Crystal  Functional  C-H distance in the transition state (breaking bond) [Å]  Magnitude of the transition state's imaginary frequency (rigid slab) [cm-1]  Net Bader charge on the adsorbate in the transition state [e]  Zero-point correction to the forward barrier [eV]
*CH2CHCCH2O → *CHCHCCH2O + *H over Ru(10-15)  rev-vdW-DF2  1.54  797  -1.15  -0.15